Calculated properties

Within r2SCAN meta-GGA, ScZr2Sn2 in P4/mbm is found to have a density of states at the Fermi level of 0.56 per eV per atom. Within r2SCAN meta-GGA, Y2Pt4InGa3 in P-4m2 is found to have a D(EF) with spin-orbit interaction of 0.47 per eV per atom.